{"compound": "orthorhombic WS3", "space_group": "Cmcm", "method": "LDA", "E_form [eV atom⁻¹]": -0.20}
{"compound": "LiAg2Ge", "space_group": "Fm-3m", "method": "LDA", "DOS within ~0.2 eV of E_F [states/eV per atom]": 0.234, "⟨v_F⟩ [10⁵ m/s]": 10.73}
{"compound": "VS2", "system": "2D sheet, on the lattice of SnS2", "method": "PBEsol", "WF [eV]": 6.10}
{"compound": "hexagonal WO3", "space_group": "P6/mmm", "method": "PBE", "G_VRH [GPa]": 113.4, "Young's modulus (Voigt–Reuss–Hill average) [GPa]": 281.4, "second-order elastic constant C11 [GPa]": 378.1, "second-order elastic constant C12 [GPa]": 86.46, "second-order elastic constant C13 [GPa]": 31.82}
{"compound": "rhombohedral Nb3Mn3Al2", "space_group": "R3m", "method": "PET-OMat-S (machine-learned potential)", "average volume per atom [Å³ per atom]": 14.8}
{"compound": "cubic Cs4CaPb3Br12", "space_group": "Im-3m", "method": "MACE-MPA-0 (machine-learned potential)", "average volume per atom [Å³ per atom]": 42.4}
{"compound": "w-BN", "space_group": "P63mc", "system": "+1.2% biaxial strain in the (0001) plane", "method": "revPBE+D3", "energy difference ΔE with respect to the unstrained lattice [meV/atom]": 5.661, "mean in-plane normal stress in the tension-positive convention [GPa]": 12.53}
{"compound": "tetragonal ordered Mg0.5Cd0.5PbO2", "space_group": "I4mm", "system": "+1.6% biaxial strain in the (001) plane, other dimensions held", "method": "rVV10", "energy difference ΔE with respect to the unstrained lattice [meV/atom]": 4.402, "mean in-plane normal stress in the tension-positive convention [GPa]": 2.331}